First-principles data

Compound  Space group  System  Theory  Remark  Result
Ga2Au3Rb  Pnma  crystal structure from r²SCAN, cell edges b, c, a in order of increasing length  PBEsol + Boltzmann transport with a constant mean free path  the same calculation in r2SCAN missed its lab check; so anisotropic that a polycrystal's value can lie far from the mean  weak-field ordinary Hall coefficient at 295 K with the magnetic field along the a axis -9.86 ×10⁻¹⁰ m³/C; ordinary Hall coefficient for B ∥ b and ω_cτ ≪ 1 at 295 K (R_H < 0 for electrons) 24.0 ×10⁻¹⁰ m³/C; initial slope dρ_H/dB of the ordinary Hall resistivity at 295 K for B ∥ c (negative if electron-like) 1.40 ×10⁻¹⁰ m³/C; ordinary Hall coefficient R_0 in the weak-field limit at 295 K, averaged over directions (negative for electron-like carriers) 5.18 ×10⁻¹⁰ m³/C
α-calcium  -  r2SCAN-optimized geometry  r2SCAN + Boltzmann transport with a constant mean free path  this method missed its lab check; the bands' parts of the mean Hall coefficient nearly cancel, so unequal scattering could change even its sign  ordinary Hall coefficient for ω_cτ ≪ 1 at 295 K (R_H < 0 for electrons) -0.293 ×10⁻¹⁰ m³/C
Sc2RuSi2  C2/m  r2SCAN structure, axes b < c < a  HSE06 + Boltzmann transport with a constant relaxation time  the same calculation in r2SCAN missed its lab check on Hall coefficients for a constant mean free path; a component's sign depends on the scattering that is assumed; so anisotropic that a polycrystal's value can lie far from the mean  ordinary Hall coefficient R_0 in the weak-field limit at 295 K, averaged over directions (negative for electron-like carriers) 14.2 ×10⁻¹⁰ m³/C
β1-ZnNi  P4/mmm  -  RPBE + Boltzmann transport with electron-phonon scattering  the same calculation in r2SCAN missed its lab check on Hall coefficients for a constant mean free path; so anisotropic that a polycrystal's value can lie far from the mean  weak-field ordinary Hall coefficient at 295 K with the magnetic field along the a axis -0.394 ×10⁻¹⁰ m³/C; initial slope dρ_H/dB of the ordinary Hall resistivity at 295 K for B ∥ c (negative if electron-like) 1.16 ×10⁻¹⁰ m³/C; ordinary Hall coefficient R_0 in the weak-field limit at 295 K, averaged over directions (negative for electron-like carriers) 0.122 ×10⁻¹⁰ m³/C; 295 K Hall mobility calculated from directional means (phonon scattering only) 2.9 cm2/V·s
Mo2N  I41/amd  r2SCAN structure  LAK + Boltzmann transport with a constant relaxation time  the same calculation in r2SCAN missed its lab check on Hall coefficients for a constant mean free path; the lattice has imaginary phonons at 295 K in one or more functionals  weak-field ordinary Hall coefficient at 295 K with the magnetic field along the a axis -1.00 ×10⁻¹⁰ m³/C; initial slope dρ_H/dB of the ordinary Hall resistivity at 295 K for B ∥ c (negative if electron-like) -1.23 ×10⁻¹⁰ m³/C; ordinary Hall coefficient R_0 in the weak-field limit at 295 K, averaged over directions (negative for electron-like carriers) -1.08 ×10⁻¹⁰ m³/C
Ni2SbTe2  P63/mmc  r2SCAN structure  HSE06 + Boltzmann transport with a constant relaxation time  the same calculation in r2SCAN missed its lab check on Hall coefficients for a constant mean free path; without dispersion, so weakly bound layers or chains may lie too far apart; a component's sign depends on the scattering that is assumed; so anisotropic that a polycrystal's value can lie far from the mean  weak-field ordinary Hall coefficient at 295 K with the magnetic field along the a axis 6.06 ×10⁻¹⁰ m³/C; initial slope dρ_H/dB of the ordinary Hall resistivity at 295 K for B ∥ c (negative if electron-like) 7.26 ×10⁻¹⁰ m³/C; ordinary Hall coefficient R_0 in the weak-field limit at 295 K, averaged over directions (negative for electron-like carriers) 6.46 ×10⁻¹⁰ m³/C
GaMg2  P-62c  r2SCAN-optimized geometry  LAK + Boltzmann transport with a constant relaxation time  the same calculation in r2SCAN missed its lab check on Hall coefficients for a constant mean free path  weak-field ordinary Hall coefficient at 295 K with the magnetic field along the a axis 1.83 ×10⁻¹⁰ m³/C; initial slope dρ_H/dB of the ordinary Hall resistivity at 295 K for B ∥ c (negative if electron-like) 4.65 ×10⁻¹⁰ m³/C; ordinary Hall coefficient R_0 in the weak-field limit at 295 K, averaged over directions (negative for electron-like carriers) 2.77 ×10⁻¹⁰ m³/C
Au3Li  Pm-3m  r2SCAN-optimized geometry  r2SCAN with spin–orbit coupling + Boltzmann transport with a constant relaxation time  the same calculation in r2SCAN missed its lab check on Hall coefficients for a constant mean free path; the mean Hall coefficient's sign depends on the scattering that is assumed  ordinary Hall coefficient for ω_cτ ≪ 1 at 295 K (R_H < 0 for electrons) 2.42 ×10⁻¹⁰ m³/C
YMgPd  P-62m  r2SCAN structure  LAK + Boltzmann transport with a constant mean free path  the same calculation in r2SCAN missed its lab check; the mean Hall coefficient's sign depends on the scattering that is assumed; so anisotropic that a polycrystal's value can lie far from the mean  weak-field ordinary Hall coefficient at 295 K with the magnetic field along the a axis -0.772 ×10⁻¹⁰ m³/C; initial slope dρ_H/dB of the ordinary Hall resistivity at 295 K for B ∥ c (negative if electron-like) -1.44 ×10⁻¹⁰ m³/C; ordinary Hall coefficient R_0 in the weak-field limit at 295 K, averaged over directions (negative for electron-like carriers) -0.995 ×10⁻¹⁰ m³/C
Ni3Mg2P  R-3m  r2SCAN-optimized geometry  HSE06 + Boltzmann transport with a constant relaxation time  the same calculation in r2SCAN missed its lab check on Hall coefficients for a constant mean free path; so anisotropic that a polycrystal's value can lie far from the mean  weak-field ordinary Hall coefficient at 295 K with the magnetic field along the a axis -1.77 ×10⁻¹⁰ m³/C; initial slope dρ_H/dB of the ordinary Hall resistivity at 295 K for B ∥ c (negative if electron-like) -4.21 ×10⁻¹⁰ m³/C; ordinary Hall coefficient R_0 in the weak-field limit at 295 K, averaged over directions (negative for electron-like carriers) -2.58 ×10⁻¹⁰ m³/C
ScRhGe  P-62m  r2SCAN structure  HSE06 + Boltzmann transport with a constant relaxation time  the same calculation in r2SCAN missed its lab check on Hall coefficients for a constant mean free path; the mean Hall coefficient's sign depends on the scattering that is assumed; so anisotropic that a polycrystal's value can lie far from the mean  weak-field ordinary Hall coefficient at 295 K with the magnetic field along the a axis 3.89 ×10⁻¹⁰ m³/C; initial slope dρ_H/dB of the ordinary Hall resistivity at 295 K for B ∥ c (negative if electron-like) 23.8 ×10⁻¹⁰ m³/C; ordinary Hall coefficient R_0 in the weak-field limit at 295 K, averaged over directions (negative for electron-like carriers) 10.5 ×10⁻¹⁰ m³/C
CoZn13  C2/m  r2SCAN structure, axes c < b < a  PBEsol + Boltzmann transport with a constant mean free path  the same calculation in r2SCAN missed its lab check  ordinary Hall coefficient R_0 in the weak-field limit at 295 K, averaged over directions (negative for electron-like carriers) 1.49 ×10⁻¹⁰ m³/C
Cd2Ba3Sb4  C2/m  crystal structure from r²SCAN, cell edges b, c, a in order of increasing length  r2SCAN + Boltzmann transport with a constant mean free path  this method missed its lab check; without dispersion, so weakly bound layers or chains may lie too far apart; its Fermi surface is small, so slight doping could change this greatly; so anisotropic that a polycrystal's value can lie far from the mean  ordinary Hall coefficient R_0 in the weak-field limit at 295 K, averaged over directions (negative for electron-like carriers) 77.2 ×10⁻¹⁰ m³/C
Ga5Pd13  C2/m  crystal structure from r²SCAN, cell edges b, c, a in order of increasing length  r2SCAN + Boltzmann transport with a constant relaxation time  this method missed its lab check on Hall coefficients for a constant mean free path  ordinary Hall coefficient R_0 in the weak-field limit at 295 K, averaged over directions (negative for electron-like carriers) -1.90 ×10⁻¹⁰ m³/C
IrSrGe3  I4mm  r2SCAN-optimized geometry  PBEsol + Boltzmann transport with a constant relaxation time  the same calculation in r2SCAN missed its lab check on Hall coefficients for a constant mean free path; the mean Hall coefficient's sign depends on the scattering that is assumed  weak-field ordinary Hall coefficient at 295 K with the magnetic field along the a axis 1.99 ×10⁻¹⁰ m³/C; initial slope dρ_H/dB of the ordinary Hall resistivity at 295 K for B ∥ c (negative if electron-like) 4.43 ×10⁻¹⁰ m³/C; ordinary Hall coefficient R_0 in the weak-field limit at 295 K, averaged over directions (negative for electron-like carriers) 2.81 ×10⁻¹⁰ m³/C
ReGe2  C2/m  r2SCAN structure, axes b < c < a  r2SCAN + Boltzmann transport with a constant relaxation time  this method missed its lab check on Hall coefficients for a constant mean free path; a component's sign depends on the scattering that is assumed; so anisotropic that a polycrystal's value can lie far from the mean  ordinary Hall coefficient R_0 in the weak-field limit at 295 K, averaged over directions (negative for electron-like carriers) 4.88 ×10⁻¹⁰ m³/C
CuNiSb2  P-3m1  -  PBEsol + Boltzmann transport with electron-phonon scattering  the same calculation in r2SCAN missed its lab check on Hall coefficients for a constant mean free path  weak-field ordinary Hall coefficient at 295 K with the magnetic field along the a axis -0.285 ×10⁻¹⁰ m³/C; initial slope dρ_H/dB of the ordinary Hall resistivity at 295 K for B ∥ c (negative if electron-like) -0.275 ×10⁻¹⁰ m³/C; ordinary Hall coefficient R_0 in the weak-field limit at 295 K, averaged over directions (negative for electron-like carriers) -0.282 ×10⁻¹⁰ m³/C; 295 K Hall mobility calculated from directional means (phonon scattering only) 3.3 cm2/V·s
KCu4As2  R-3m  r2SCAN structure  LAK + Boltzmann transport with a constant mean free path  the same calculation in r2SCAN missed its lab check; the mean Hall coefficient's sign depends on the scattering that is assumed; so anisotropic that a polycrystal's value can lie far from the mean; numerically unsure, as it hardly conducts in one direction  weak-field ordinary Hall coefficient at 295 K with the magnetic field along the a axis 17.7 ×10⁻¹⁰ m³/C; initial slope dρ_H/dB of the ordinary Hall resistivity at 295 K for B ∥ c (negative if electron-like) 5.32 ×10⁻¹⁰ m³/C; ordinary Hall coefficient R_0 in the weak-field limit at 295 K, averaged over directions (negative for electron-like carriers) 13.6 ×10⁻¹⁰ m³/C
CoLuC2  Amm2  relaxed using the r2SCAN functional, a the shortest axis and c the longest  r2SCAN + Boltzmann transport with a constant relaxation time  this method missed its lab check on Hall coefficients for a constant mean free path; a component's sign depends on the scattering that is assumed; so anisotropic that a polycrystal's value can lie far from the mean  weak-field ordinary Hall coefficient at 295 K with the magnetic field along the a axis 5.93 ×10⁻¹⁰ m³/C; ordinary Hall coefficient for B ∥ b and ω_cτ ≪ 1 at 295 K (R_H < 0 for electrons) -0.437 ×10⁻¹⁰ m³/C; initial slope dρ_H/dB of the ordinary Hall resistivity at 295 K for B ∥ c (negative if electron-like) -4.91 ×10⁻¹⁰ m³/C; ordinary Hall coefficient R_0 in the weak-field limit at 295 K, averaged over directions (negative for electron-like carriers) 0.192 ×10⁻¹⁰ m³/C
D019 Ir3W  P63/mmc  r2SCAN-optimized geometry  HSE06 + Boltzmann transport with a constant mean free path  the same calculation in r2SCAN missed its lab check; a component's sign depends on the scattering that is assumed  weak-field ordinary Hall coefficient at 295 K with the magnetic field along the a axis -1.00 ×10⁻¹⁰ m³/C; initial slope dρ_H/dB of the ordinary Hall resistivity at 295 K for B ∥ c (negative if electron-like) 2.89 ×10⁻¹⁰ m³/C; ordinary Hall coefficient R_0 in the weak-field limit at 295 K, averaged over directions (negative for electron-like carriers) 0.297 ×10⁻¹⁰ m³/C
YPtGe  Pnma  r2SCAN structure, axes b < a < c  r2SCAN with spin–orbit coupling + Boltzmann transport with a constant mean free path  the same calculation in r2SCAN missed its lab check; a component's sign depends on the scattering that is assumed; so anisotropic that a polycrystal's value can lie far from the mean  weak-field ordinary Hall coefficient at 295 K with the magnetic field along the a axis 4.11 ×10⁻¹⁰ m³/C; ordinary Hall coefficient for B ∥ b and ω_cτ ≪ 1 at 295 K (R_H < 0 for electrons) 0.191 ×10⁻¹⁰ m³/C; initial slope dρ_H/dB of the ordinary Hall resistivity at 295 K for B ∥ c (negative if electron-like) 2.96 ×10⁻¹⁰ m³/C; ordinary Hall coefficient R_0 in the weak-field limit at 295 K, averaged over directions (negative for electron-like carriers) 2.42 ×10⁻¹⁰ m³/C
half-Heusler SnInLi  -  -  RPBE + Boltzmann transport with electron-phonon scattering  the same calculation in r2SCAN missed its lab check on Hall coefficients for a constant mean free path  ordinary Hall coefficient for ω_cτ ≪ 1 at 295 K (R_H < 0 for electrons) -58.6 ×10⁻¹⁰ m³/C; phonon-limited μ_H(295 K) 290 cm2/V·s
LaNi2Si  R-3m  r2SCAN structure  r2SCAN + Boltzmann transport with a constant relaxation time  this method missed its lab check on Hall coefficients for a constant mean free path; so anisotropic that a polycrystal's value can lie far from the mean  weak-field ordinary Hall coefficient at 295 K with the magnetic field along the a axis 1.75 ×10⁻¹⁰ m³/C; initial slope dρ_H/dB of the ordinary Hall resistivity at 295 K for B ∥ c (negative if electron-like) 3.02 ×10⁻¹⁰ m³/C; ordinary Hall coefficient R_0 in the weak-field limit at 295 K, averaged over directions (negative for electron-like carriers) 2.18 ×10⁻¹⁰ m³/C
Zr5Ir3  P63/mcm  r2SCAN structure  r2SCAN + Boltzmann transport with a constant mean free path  this method missed its lab check; the bands' parts of the mean Hall coefficient nearly cancel, so unequal scattering could change even its sign; so anisotropic that a polycrystal's value can lie far from the mean  weak-field ordinary Hall coefficient at 295 K with the magnetic field along the a axis 1.47 ×10⁻¹⁰ m³/C; initial slope dρ_H/dB of the ordinary Hall resistivity at 295 K for B ∥ c (negative if electron-like) -13.8 ×10⁻¹⁰ m³/C; ordinary Hall coefficient R_0 in the weak-field limit at 295 K, averaged over directions (negative for electron-like carriers) -3.63 ×10⁻¹⁰ m³/C
La7Os4C9  C2/m  r2SCAN structure, axes b < c < a  HSE06 + Boltzmann transport with a constant relaxation time  the same calculation in r2SCAN missed its lab check on Hall coefficients for a constant mean free path  ordinary Hall coefficient R_0 in the weak-field limit at 295 K, averaged over directions (negative for electron-like carriers) 9.96 ×10⁻¹⁰ m³/C
Pt3Nb5O  P63/mcm  r2SCAN-optimized geometry  HSE06 + Boltzmann transport with a constant relaxation time  the same calculation in r2SCAN missed its lab check on Hall coefficients for a constant mean free path; the mean Hall coefficient's sign depends on the scattering that is assumed; may not be converged; so anisotropic that a polycrystal's value can lie far from the mean  weak-field ordinary Hall coefficient at 295 K with the magnetic field along the a axis 0.999 ×10⁻¹⁰ m³/C; initial slope dρ_H/dB of the ordinary Hall resistivity at 295 K for B ∥ c (negative if electron-like) -5.51 ×10⁻¹⁰ m³/C; ordinary Hall coefficient R_0 in the weak-field limit at 295 K, averaged over directions (negative for electron-like carriers) -1.17 ×10⁻¹⁰ m³/C
LiYGa4  P-6m2  r2SCAN structure  r2SCAN + Boltzmann transport with a constant relaxation time  this method missed its lab check on Hall coefficients for a constant mean free path; the mean Hall coefficient's sign depends on the scattering that is assumed  weak-field ordinary Hall coefficient at 295 K with the magnetic field along the a axis 0.800 ×10⁻¹⁰ m³/C; initial slope dρ_H/dB of the ordinary Hall resistivity at 295 K for B ∥ c (negative if electron-like) 86.4 ×10⁻¹⁰ m³/C; ordinary Hall coefficient R_0 in the weak-field limit at 295 K, averaged over directions (negative for electron-like carriers) 29.3 ×10⁻¹⁰ m³/C
InCu4Mg  F-43m  r2SCAN-optimized geometry  PBEsol + Boltzmann transport with a constant mean free path  the same calculation in r2SCAN missed its lab check; the mean Hall coefficient's sign depends on the scattering that is assumed  ordinary Hall coefficient for ω_cτ ≪ 1 at 295 K (R_H < 0 for electrons) 0.593 ×10⁻¹⁰ m³/C
IrO2  P42/mnm  r2SCAN structure  r2SCAN with spin–orbit coupling + Boltzmann transport with a constant relaxation time  the same calculation in r2SCAN missed its lab check on Hall coefficients for a constant mean free path  weak-field ordinary Hall coefficient at 295 K with the magnetic field along the a axis 3.01 ×10⁻¹⁰ m³/C; initial slope dρ_H/dB of the ordinary Hall resistivity at 295 K for B ∥ c (negative if electron-like) -2.85 ×10⁻¹⁰ m³/C; ordinary Hall coefficient R_0 in the weak-field limit at 295 K, averaged over directions (negative for electron-like carriers) 1.05 ×10⁻¹⁰ m³/C
Ni3Sn-type Rh3Mo  -  r2SCAN-optimized geometry  HSE06 + Boltzmann transport with a constant mean free path  the same calculation in r2SCAN missed its lab check  weak-field ordinary Hall coefficient at 295 K with the magnetic field along the a axis 0.337 ×10⁻¹⁰ m³/C; initial slope dρ_H/dB of the ordinary Hall resistivity at 295 K for B ∥ c (negative if electron-like) 2.09 ×10⁻¹⁰ m³/C; ordinary Hall coefficient R_0 in the weak-field limit at 295 K, averaged over directions (negative for electron-like carriers) 0.923 ×10⁻¹⁰ m³/C
BaLiGe2  Pnma  r²SCAN meta-GGA geometry, axes labelled c, a, b from longest to shortest  r2SCAN + Boltzmann transport with a constant mean free path  this method missed its lab check; the mean Hall coefficient's sign depends on the scattering that is assumed; so anisotropic that a polycrystal's value can lie far from the mean  weak-field ordinary Hall coefficient at 295 K with the magnetic field along the a axis -5.26 ×10⁻¹⁰ m³/C; ordinary Hall coefficient for B ∥ b and ω_cτ ≪ 1 at 295 K (R_H < 0 for electrons) -8.81 ×10⁻¹⁰ m³/C; initial slope dρ_H/dB of the ordinary Hall resistivity at 295 K for B ∥ c (negative if electron-like) -0.242 ×10⁻¹⁰ m³/C; ordinary Hall coefficient R_0 in the weak-field limit at 295 K, averaged over directions (negative for electron-like carriers) -4.77 ×10⁻¹⁰ m³/C
theta-CuAl2  I4/mcm  r2SCAN structure  LAK + Boltzmann transport with a constant mean free path  the same calculation in r2SCAN missed its lab check; a component's sign depends on the scattering that is assumed  weak-field ordinary Hall coefficient at 295 K with the magnetic field along the a axis 0.960 ×10⁻¹⁰ m³/C; initial slope dρ_H/dB of the ordinary Hall resistivity at 295 K for B ∥ c (negative if electron-like) 0.109 ×10⁻¹⁰ m³/C; ordinary Hall coefficient R_0 in the weak-field limit at 295 K, averaged over directions (negative for electron-like carriers) 0.677 ×10⁻¹⁰ m³/C